Simulation summary

According to harmonic transition-state theory on optB88-vdW//rev-vdW-DF2, the reaction Ru(tmm)(CO)$_3$* → Ru(CO)$_3$* + tmm* on Ru(10$\bar{1}$5) precovered with 8.9 O per nm² (1.69 nm² cell, tmm: trimethylenemethane) (remark: the same calculation in rev-vdW-DF2 missed its lab check on clean surfaces' barriers; the layer rearranges into a higher form than its reference, and a lower one may exist; an adsorbed state may be short-lived; the layer has a lower arrangement that the search missed; the search may have missed a lower arrangement of the layer; may be too fast, as any rise to the separated fragments isn't counted) has a 200 °C forward rate constant, log10(k/s⁻¹) of 3.2, a 300 °C forward rate constant, log10(k/s⁻¹) of 5.1 and a 400 °C forward rate constant, log10(k/s⁻¹) of 6.5. At the r²SCAN+rVV10 on rev-vdW-DF2 geometries level, an ordered monolayer of the thiol C4H10S (R-SH → RS* + H*, R = butyl, H* on a surface anion) on rutile GeO$_2$, clean (110) surface (Γ = 3.74 molecules nm⁻², 2/cell) (remark: not checked against measurements; sensitive to the slab's thickness) shows a grafting energy per molecule from the vapour onto the ungrafted surface (favourable when negative) of -1.63 eV. At the DFT-HSE06 level, In on Al's site near the interface of Al2O3 on As-terminated In0.5Ga0.5As(001) (0.4 Å into the amorphous Al2O3 from interface 1, the upper As-terminated (001) face of In0.5Ga0.5As against Al2O3, at a site bonded to 4 O) (remark: one site in one model) shows an integrated spin density in charge state -1 of 1 μ_B, a length of the shortest bond formed by the In atom, with O, charge state -1 of 2.080 Å, an IAO-based partial atomic charge on In at total charge -1 of 0.71 e and a max. Hirshfeld spin per atom (In, q = -1) of 0.34 μ_B. At the DD-PBE0 on HSE06 geometries level, the Ti-vacancy pair ($\mathrm{Ti_{Hf}}$–$\mathrm{V_{O}}$) in ferroelectric orthorhombic HfO$_2$ (charge -2, spin 1, on the O site with 4 Hf at a mean 2.18 Å, about C1 symmetry, nucleus: Hf with 6 O at 2.03 to 2.23 Å, 3.72 Å from the atom with the most spin) (remark: hardly checked against measurements for such a metal; the electron may be partly the host's own; the isotropic part lacks core polarization) shows a ¹⁷⁷Hf isotropic hyperfine parameter a$_{iso}$ of 6.75 MHz and a ¹⁷⁷Hf dipolar HFC A$_{dip}$ (A∥ = A$_{iso}$ + 2A_dip) of 0.72 MHz.